Calculated properties

Ru [P6$_{3}$/mmc, no. 194], O_i–S_Ru defect pair, 4.13 Å pair in a 96-site cell, 1 host atom common to both first shells, O–Ru coordination number 4
functional: DFT (r2SCAN)
relaxation volume change ΔV$_{rel}$ on pairing: -1.9 Å^3
greatest distance moved by a host atom: 0.81 angstrom
O Bader charge: -0.96 e
shortest oxygen-ruthenium distance: 1.95 angstrom
S Bader charge: -0.54 e
shortest sulfur-ruthenium distance: 2.32 angstrom